Calculated properties

| formula | space group | theory | E_f [eV atom⁻¹] |
|---|---|---|---|
| Pd₄Se₅S₃ | #146 | DFT (PBE) | -0.2 |
| Sn₅SiGe₆ | #157 | DFT (PBEsol) | 0.0 |
| Li4Ag8ZnGa3 | Pm-3m | DFT (PBEsol) | -0.2 |
| AlGa₃P₄ | #38 | PET-OMAD-S (machine-learned potential) | -0.4 |